{"formula": "gas-phase dissociative ionization e⁻ + SbEt2 → SbEt⁺ + C2H5 + 2 e⁻", "xc": "B2GP-PLYP-D3(BJ)//ωB97X-D3(BJ)", "remark": "not checked against measurements", "thermochemical threshold energy at 0 K [eV]": 9.84}
{"formula": "wurtzite AlN with Ca on 8.33% of the cation sites and Zr on 8.33% of the cation sites", "case": "stress-free, one quasi-random Al40Ca4Zr4N48 cell", "xc": "DFT (LDA)", "longitudinal sound speed along c at open circuit [km/s]": 9.30}
{"formula": "perovskite-structured BaTiO3", "case": "(110) film at -2% biaxial strain, space group Amm2", "xc": "DFT-PBEsol", "remark": "not checked against measurements", "lowest zone-center optical phonon (20-atom cell, no LO-TO splitting) [cm-1]": 105, "highest zone-center optical phonon (20-atom cell, no LO-TO splitting) [cm-1]": 787}
{"formula": "AlN in the NaCl (B1) structure containing 27.1% scandium on the metal sites", "case": "fully relaxed, single Al35Sc13N48 SQS", "xc": "DFT-PBEsol", "remark": "the same calculation in r2SCAN+rVV10 missed its lab check", "energy relative to the wurtzite phase [meV per formula unit]": 61.6}
{"formula": "free-standing (001) slab of polar orthorhombic (Pca21) ZrO2 with 6 cation layers", "case": "unpassivated film, in-plane lattice biaxially strained by +3%, c is the polar axis, surface names follow its pre-relaxation polarization", "xc": "LDA on r²SCAN+rVV10 geometries", "remark": "not checked against measurements", "energy of the equally strained crystal that it was cut from relative to the bulk monoclinic (P21/c) phase without strain [meV per cation]": 167.6}
{"formula": "single gas-phase pair of neutral I and Xe atoms", "case": "state: lowest found, energy reference: free atoms", "xc": "scalar-relativistic CCSD(T)", "remark": "not checked against measurements", "interaction energy (2.4 Å apart) [eV]": 3.240, "interaction energy (2.6 Å apart) [eV]": 1.605, "interaction energy (2.8 Å apart) [eV]": 0.765, "interaction energy (3 Å apart) [eV]": 0.344, "interaction energy (3.25 Å apart) [eV]": 0.106, "interaction energy (3.5 Å apart) [eV]": 0.013}
{"formula": "single Sn adatom on the Co(0001) surface", "xc": "RPBE", "distance to the nearest Co atom (at the easiest hop's saddle) [Å]": 2.58, "height above the clean surface's outermost atom (at the easiest hop's saddle) [Å]": 2.19, "Bader charge (at the easiest hop's saddle) [e]": 0.33, "magnitude of its Hirshfeld spin moment (at the easiest hop's saddle) [μB]": 0.26}
{"formula": "scandium-doped Hf0.5Zr0.5O2 in the polar Pca2_1 phase, Sc on 12.5% of cation sites with compensating V_O on 3.12% of O sites", "case": "stress-free, one Hf14Zr14Sc4O62 SQS, homogeneous ferroelectric reversal along the tetragonal-mediated path", "xc": "DFT-PBEsol", "remark": "not checked against measurements", "switching barrier [meV per formula unit]": 22.8, "energy of the reversed state relative to the start, with the dopants left in place [meV per formula unit]": 6.4, "spontaneous polarization (half the charge switched along c) [μC/cm²]": 42.3}
{"formula": "a-In–Ga–Zn–O with cation ratio In:Ga:Zn = 2:1:1", "case": "Ga atom (with a share of the trapped electrons; neighbours O at 1.86, 1.93 and 1.97 Å; nearest metal In at 2.76 Å; 3.13 Å from the defect) at interstitial H (charge -1; as a hydroxyl; nearest metals Zn at 2.5 Å, Ga at 2.8 Å, In at 2.8 Å, In at 3.0 Å and In at 3.0 Å)", "xc": "DFT-r2SCAN", "remark": "such values missed their lab check; a learned potential made the glass; it may ionize in a larger cell; metals trap two of the electrons, and in HSE06 such forms are almost never as stable as charge +1", "quadrupole coupling C_Q of ⁷¹Ga [MHz]": -18.7, "field-gradient asymmetry η": 0.65}
{"formula": "surface reaction SiFI2* → SiI2* + F* on the Si-terminated MnP-type RhSi(011) surface (axes b < a < c)", "xc": "r²SCAN+rVV10//rev-vdW-DF2", "remark": "the same calculation in rev-vdW-DF2 missed its lab check; a lower path, on which other bonds change too, may exist", "activation barrier from the adsorbed reactant [eV]": 0.59}
{"formula": "m-HfO2", "case": "Ti_i, under the most favourable growth conditions for the dopant, Δμ_Ti = -0.21 eV relative to the elemental phase", "xc": "r²SCAN with HSE06 band edges", "remark": "a lower state may be missing; not checked against measurements", "formation energy with Fermi level at valence band top (charge +2) [eV]": -4.85, "formation energy with Fermi level at valence band top (charge +1) [eV]": -0.87, "formation energy with Fermi level at valence band top (charge 0) [eV]": 3.85, "formation energy with Fermi level at valence band top (charge -1) [eV]": 8.81, "formation energy with Fermi level at valence band top (charge -2) [eV]": 14.15}
{"formula": "bond scission of adsorbed CH2CH that gives CH2C* and H* on molybdenum (110)", "xc": "harmonic transition-state theory on r²SCAN+rVV10//rev-vdW-DF2", "remark": "the same calculation in rev-vdW-DF2 missed its lab check on barriers", "log10 of the forward rate constant in s⁻¹ (200 °C)": 6.8, "log10 of the forward rate constant in s⁻¹ (300 °C)": 7.9, "log10 of the forward rate constant in s⁻¹ (400 °C)": 8.8, "log10 of the backward rate constant in s⁻¹ (300 °C, per site at unit coverages)": 4.6}
{"formula": "cleavage of one H atom from adsorbed CHOH to form COH* and H* on the Sc/Si termination of ScSi(010) (axes chosen so that c < a < b)", "xc": "harmonic transition-state theory on r²SCAN+rVV10//rev-vdW-DF2", "remark": "the same calculation in rev-vdW-DF2 missed its lab check on barriers", "log10 of the forward rate constant in s⁻¹ (200 °C)": 3.8, "log10 of the forward rate constant in s⁻¹ (300 °C)": 5.5, "log10 of the forward rate constant in s⁻¹ (400 °C)": 6.7}
{"formula": "step CpTiCl3 + Al(CH3)2 -> CpTiCl2 + Al(CH3)2Cl (all species adsorbed) on Al-terminated gamma-TiAl(110)", "xc": "harmonic transition-state theory on RPBE//rev-vdW-DF2", "remark": "may include the slab's own magnetism; only an estimate, as no saddle converged", "log10 of the forward rate constant in s⁻¹ (200 °C, per site at unit coverages)": 7.3, "log10 of the forward rate constant in s⁻¹ (300 °C, per site at unit coverages)": 7.9, "log10 of the forward rate constant in s⁻¹ (400 °C, per site at unit coverages)": 8.3, "log10 of the backward rate constant in s⁻¹ (300 °C, per site at unit coverages)": 4.0}
{"formula": "gaseous Sn(OtBu)", "case": "name: (tert-butoxo)tin", "xc": "ωB97M-V//ωB97X-D3(BJ)", "Sn 5p share of the extra electron's orbital in the relaxed anion [%]": 92, "O 2p share of the extra electron's orbital in the relaxed anion [%]": 6, "root-mean-square radius of the extra electron's orbital in the relaxed anion [Å]": 2.2}
{"formula": "a-In–Ga–Zn–O with cation ratio In:Ga:Zn = 1:3:6", "case": "O atom (bonded to 1 Ga and 2 Zn; 3.07 Å from the defect) at interstitial H (charge -1; as a hydroxyl; nearest metals Ga at 2.3 Å, Zn at 2.4 Å, Zn at 2.5 Å, Zn at 2.6 Å and Zn at 2.6 Å)", "xc": "DFT-r2SCAN", "remark": "such values missed their lab check; a learned potential made the glass; metals trap two of the electrons, and in HSE06 such forms are almost never as stable as charge +1; includes a lasting rearrangement of the glass", "quadrupole coupling C_Q of ¹⁷O [MHz]": 5.18, "field-gradient asymmetry η": 0.46}
{"formula": "(Ca, Ti)-codoped w-GaN with Ca on 16.7% and Ti on 16.7% of cation sites", "case": "(0001) film, ε_xx = ε_yy = 0%, single SQS cell (Ga32Ca8Ti8N48), single ferroelectric domain", "xc": "r²SCAN+rVV10", "clamped-ion piezoelectric constant e33 [C/m²]": -0.89, "internal-strain part of the piezoelectric constant e33 [C/m²]": 2.05, "clamped-ion elastic constant C33 [GPa]": 363}
{"formula": "α-quartz SiO2", "sg": "P3221", "case": "Ir_i, N↑ − N↓ equivalent to 1 μB at q = 0 and 0 μB at q = -1", "xc": "DFT-HSE06", "mass-weighted displacement ΔQ between the charge states (0/-1) [amu^½ Å]": 6.21, "largest displacement of an atom between the charge states (0/-1) [Å]": 0.35}
{"formula": "V_O near the a-La2O3/a-SiO2 interface", "case": "0.5 Å into the amorphous La2O3 from interface 1, total charge +2, reaction: H in the O vacancy + H on a nearby anion → the vacancy + H2", "xc": "DFT-r2SCAN", "remark": "one path at one site in one model; the end is hardly a minimum; more than one step, with one saddle converged; only H's modes are counted; not checked against measurements", "zero-point correction to the forward barrier (with hydrogen) [eV]": -0.148, "zero-point correction to the forward barrier (with deuterium) [eV]": -0.105, "zero-point correction to the reverse barrier (with hydrogen) [eV]": -0.011, "zero-point correction to the reverse barrier (with deuterium) [eV]": -0.007, "zero-point correction to the reaction energy (with hydrogen) [eV]": -0.137, "zero-point correction to the reaction energy (with deuterium) [eV]": -0.097}
{"formula": "an isolated pair of neutral Y and Au atoms", "case": "lowest electronic state found, spin-unrestricted", "xc": "scalar-relativistic r²SCAN", "expectation value of S² (1.4 Å apart)": 2.01, "expectation value of S² (1.5 Å apart)": 2.01, "expectation value of S² (1.6 Å apart)": 2.01, "expectation value of S² (1.8 Å apart)": 0.66, "expectation value of S² (2 Å apart)": 0.63, "expectation value of S² (2.2 Å apart)": 0.64}
{"formula": "GeEt4 adsorbed on bare Cu(111)", "case": "molecular adsorption, coverage 0.67 nm⁻²", "xc": "r²SCAN+rVV10", "remark": "this method missed its lab check", "adsorption energy (negative if bound) [eV]": -0.85}
{"formula": "H3PO4-aided aqueous reaction of water with the SiO2 model cluster Si(OH)2F-OSi(OH)3 that breaks the Si–O bond", "case": "3 added explicit waters, c(etchant) = 1 mol/L, along the associative path", "xc": "PBE0-D3(BJ)/SMD//B3LYP-D4", "remark": "this method missed its lab check", "Gibbs energy of the reactant complex relative to the separated reactants (25 °C) [kJ/mol]": 7.5, "Gibbs energy of the first transition state relative to the separated reactants (Si-O forms, 25 °C) [kJ/mol]": 41.1, "Gibbs energy of the first intermediate relative to the separated reactants (adduct, 25 °C) [kJ/mol]": 32.6, "Gibbs energy of the second intermediate relative to the separated reactants (adduct, 25 °C) [kJ/mol]": 44.6, "Gibbs energy of the product complex relative to the separated reactants (25 °C) [kJ/mol]": 11.0}
{"formula": "Si0.5Ge0.5(100)-(2×1), with one H on each dimer atom, then modified (added HF: 3.3 per nm²)", "case": "recoil ejection of GeH2 from the surface, kick along the outward normal to the group GeH2 as a whole, which has 2 Ge-Si bonds to the surface and whose Ge lies 3.16 Å below the highest atom, 1.22 nm² cell at 0 K", "xc": "r²SCAN molecular dynamics", "remark": "not checked against measurements", "outward kinetic energy left to the GeH2 once it has escaped (estimated after a recoil of 6.368 eV) [eV]": 0.06, "outward kinetic energy left to the GeH2 once it has escaped (estimated after a recoil of 6.718 eV) [eV]": 0.41}
{"formula": "copper interstitial in amorphous Nb2O5", "case": "charge state +1, averaged over the lowest-energy site in each cell", "xc": "DFT-r2SCAN", "remark": "this method missed its lab check; a learned potential made the glass", "distance from Cu to its nearest atom [Å]": 1.85}